When Mg substituted at the Pd position in non-crystalline Pd80Si20 (site-averaged) is calculated with PBEsol on r²SCAN geometries (remark: not checked against measurements; a learned potential made the glass; some hops differ from the host atom's; only 2 sites gave a value; sites were chosen for an easy hop of the host's atom), the binding energy of the solute–V_Pd pair at neighbouring sites (positive = bound) is 0.13 eV.